DFT results

harmonic transition-state theory on optB88-vdW//rev-vdW-DF2 run on SiH(CH3)3* → SiH(CH3)2* + CH3* step on acac-precovered Ir(111) (3.1 acac nm⁻²), 1.61 nm² cell, acac: acetylacetonate (remark: the same calculation in rev-vdW-DF2 missed its lab check on clean surfaces' barriers; the layer has a lower arrangement that the search missed; the layer rearranges into a lower form than its reference; the search may have missed a lower arrangement of the layer; the barrier may be too low, as DFT didn't follow the whole path; may be too fast, as any rise to the separated fragments isn't counted) finished: log10 of the forward rate constant in s⁻¹ at 200 °C = -16.2, log10 of the forward rate constant in s⁻¹ at 300 °C = -11.3, log10 of the forward rate constant in s⁻¹ at 400 °C = -7.9, log10 of the probability of reaction per impinging gas molecule at 300 °C, provided the layer does not block it = -23.3
PBEsol on r2SCAN+rVV10 geometries run on a shorted capacitor of polar (Pca21) Hf0.5Zr0.5O2 (001) between Mo(110) electrodes, 8 cation planes thick, ordered alloy, bcc Mo strained to fit the film, abrupt single-domain model, polarization counted from cubic fluorite, with Mg in place of all the outermost cations and 1 O removed for each outermost cation at its top interface, polarized away from the top interface (remark: not checked against measurements; the film became distorted at an interface) finished: through-thickness electric field in the film (positive along P, negative against it) = -6.2 MV/cm
RPBE run on Li transport along the coincidence interface of Rh(111) with α-Al2O3(0001), Al-terminated, surface cell ratio 3:1, misorientation 30°, ε1 = -2.2% and ε2 = -2.2% in Al2O3 (remark: the same calculation in r2SCAN missed its lab check; an idealized interface; the cell's two interfaces act on each other across the thin layer) finished: activation energy for migration of the Li–vacancy pair on Rh sites along [-101] = 1.50 eV, activation energy for migration of the Li–vacancy pair on Rh sites along [1-21] = 1.50 eV, activation energy for migration of the Li interstitial or interstitialcy along [-101] = 1.08 eV, activation energy for migration of the Li interstitial or interstitialcy along [1-21] = 1.08 eV
r2SCAN+rVV10 run on vacuum-separated ZrO2 (110) slab containing 6 cation planes and constructed from the tetragonal structure (space group P42/nmc), 1 adsorbed HCl per face per 26 Å² surface unit cell, indices based on a 3.6 × 3.6 × 5.2 Å unit cell (remark: not checked against measurements; it may have no barrier to the lower form; sensitive to the arrangement of H; only metastable) finished: distance between cation planes 1 and 2, counting from the side with the higher vacuum potential = 2.486 Å, distance between cation planes 2 and 3, counting from the side with the higher vacuum potential = 2.573 Å, distance between cation planes 3 and 4, counting from the side with the higher vacuum potential = 2.533 Å, distance between cation planes 4 and 5, counting from the side with the higher vacuum potential = 2.628 Å, distance between cation planes 5 and 6, counting from the side with the higher vacuum potential = 2.436 Å
HISS run on anatase titanium dioxide, N_O defect, net magnetization 1 μB (q = +6), 0 μB (q = +5), metastable geometry for q = +5 (remark: it has rearranged away from the named sites; one charge is never the lowest (negative U); an unsure charge correction; this method missed its lab check) finished: (6+/5+) defect level above the top of the valence band = 2.29 eV, (6+/5+) defect level below the bottom of the conduction band = 2.17 eV
DFT (r2SCAN) run on zinc-blende gallium arsenide, N_i defect, charge -1, Cs symmetry, local vibrational mode: the 2nd highest of 3 finished: kinetic energy distribution (KED) fraction for the N atom in the defect = 0.88, normalized kinetic energy distribution (KED) weight in the mode for a neighboring As atom 1.84 Å away from the defect's N = 0.07, kinetic energy fraction of the mode localized on a Ga neighbor at 1.90 Å from the defect N = 0.04, angle between ⟨111⟩ and the displacement of the defect N atom = 27 °
hybrid DFT (HSE06) run on SiO2/Si(001) structure after nitridation, Si atom (bonded to 2 N at 1.71 to 1.72 Å and 2 Si at 2.32 to 2.37 Å; bonded to the added N; 1.3 Å into the Si from the interface) at a regular Si-Si bond with added N (charge -1; 1.0 Å into the Si from the interface) in a stack (remark: one small model of the interface) finished: net charge on Si from ground-state IAO population analysis = 0.86 e
RPBE run on Cu diffusion along the coincidence interface of Ru(0001) with Al-terminated α-Al2O3(0001), surface cell ratio 3:1, misorientation 30°, ε1 = -1.6% and ε2 = -1.6% in Al2O3 (remark: the same calculation in r2SCAN missed its lab check; an idealized interface; the cell's two interfaces act on each other across the thin layer) finished: diffusion activation energy along [2-1-10], including any defect formation = 3.11 eV, diffusion activation energy along [01-10], including any defect formation = 3.11 eV